First-principles data

Calculations on a F-on-O substitution (F(O)) in monoclinic HfO2 [P21/c] (charge 0, spin 1/2, on the O site with 3 Hf at a mean 2.08 Å, about C1 symmetry, nucleus: Hf with 7 O at 2.04 to 2.26 Å, 5.66 Å from the atom with the most spin) with HSE06 (remark: hardly checked against measurements for such a metal; the orbital term is left out, and may be large; the isotropic part lacks core polarization) yield a ¹⁷⁷Hf A-tensor eigenvalue of smallest magnitude of 16.7 MHz, a ¹⁷⁷Hf HFC principal value Aii (second largest in magnitude) of 17.7 MHz and a ¹⁷⁷Hf A-tensor eigenvalue of largest magnitude of 18.2 MHz.